Calculated properties

We ran MACE-MPA-0 (machine-learned potential) on AgLaOSe in P4/nmm (-2% axial strain in the [001] direction) and found that its frequency of the lowest Γ-point optical mode (negative values denote imaginary frequencies) is 42.49 cm-1.

When Zn6SeSTe4 in I222 (biaxial ε∥ = -0.8%, (010) plane) is calculated with PET-OMat-S+D3(BJ) (machine-learned potential), the frequency of the lowest Γ-point optical mode (negative values denote imaginary frequencies) is 51.20 cm-1.